Computed values

- SiMe3Cl adsorbed on Ir(111), with a quarter layer of O in fcc hollows (2×2), associative (non-dissociative) adsorption at 0.98 nm⁻²: r2SCAN+rVV10 (remark: at best metastable, as a reacted form is lower in r2SCAN+rVV10) E_def,surf 0.05 eV, molecular deformation energy on adsorption 0.11 eV, interaction energy between the distorted adsorbate and distorted surface -1.08 eV, nonlocal correlation contribution to the adsorption energy (dispersion) -0.52 eV
- SiCl4 adsorbed on Cl-terminated Ge(111), with one Cl on each top Ge atom, associative (non-dissociative) adsorption at 0.80 nm⁻²: r2SCAN+rVV10 E_def,surf 0.00 eV, molecular deformation energy on adsorption 0.00 eV, interaction energy between the distorted adsorbate and distorted surface -0.29 eV, nonlocal correlation contribution to the adsorption energy (dispersion) -0.22 eV, change in zero-point energy upon adsorption 0.01 eV, highest harmonic ν̃ of the adsorbate 615 cm⁻¹
- HNCO on α-cristobalite SiO2(101) with 4.9 single silanols per nm², associative (non-dissociative) adsorption at 0.61 nm⁻²: r2SCAN+rVV10 (remark: at best metastable, as a reacted form is lower in r2SCAN+rVV10) E_def,surf 0.16 eV, molecular deformation energy on adsorption 0.03 eV, interaction energy between the distorted adsorbate and distorted surface -0.75 eV, nonlocal correlation contribution to the adsorption energy (dispersion) -0.13 eV, change in zero-point energy upon adsorption 0.05 eV, highest harmonic ν̃ of the adsorbate 3324 cm⁻¹
- WCl6 precursor or gas species adsorbed on hydroxylated anatase TiO2(001), terminal OH site density 4.7/nm², associative (non-dissociative) adsorption at 0.78 nm⁻²: r2SCAN+rVV10 (remark: the real surface's reconstruction is left out) E_def,surf 0.02 eV, molecular deformation energy on adsorption 0.02 eV, interaction energy between the distorted adsorbate and distorted surface -0.60 eV, nonlocal correlation contribution to the adsorption energy (dispersion) -0.40 eV
- ClF3 adsorbed on H-terminated Si(100)-(2×1) with one H per dimer atom, associative (non-dissociative) adsorption at 0.85 nm⁻²: r2SCAN+rVV10 (remark: at best metastable, as a reacted form is lower in r2SCAN+rVV10) E_def,surf 0.06 eV, molecular deformation energy on adsorption 0.14 eV, interaction energy between the distorted adsorbate and distorted surface -0.64 eV, nonlocal correlation contribution to the adsorption energy (dispersion) -0.18 eV, change in zero-point energy upon adsorption 0.00 eV, highest harmonic ν̃ of the adsorbate 634 cm⁻¹
- EtOH adsorbed on Si0.5Ge0.5(100)-(2×1), with one H on each dimer atom, associative (non-dissociative) adsorption at 0.82 nm⁻²: r2SCAN+rVV10 (remark: one random arrangement of the alloy) E_def,surf 0.01 eV, molecular deformation energy on adsorption 0.01 eV, interaction energy between the distorted adsorbate and distorted surface -0.37 eV, nonlocal correlation contribution to the adsorption energy (dispersion) -0.20 eV
- HBr on the bare GaN(10-10) surface, associative (non-dissociative) adsorption at 1.01 nm⁻²: r2SCAN+rVV10 (remark: at best metastable, as a reacted form is lower in r2SCAN+rVV10) E_def,surf 0.04 eV, molecular deformation energy on adsorption 0.00 eV, interaction energy between the distorted adsorbate and distorted surface -0.68 eV, nonlocal correlation contribution to the adsorption energy (dispersion) -0.18 eV, change in zero-point energy upon adsorption 0.05 eV, highest harmonic ν̃ of the adsorbate 2489 cm⁻¹
- diethylzinc on a clean molybdenum (110) surface, associative (non-dissociative) adsorption at 0.89 nm⁻²: r2SCAN+rVV10 (remark: at best metastable, as a reacted form is lower in r2SCAN+rVV10) E_def,surf 0.17 eV, molecular deformation energy on adsorption 1.54 eV, interaction energy between the distorted adsorbate and distorted surface -3.75 eV, nonlocal correlation contribution to the adsorption energy (dispersion) -0.59 eV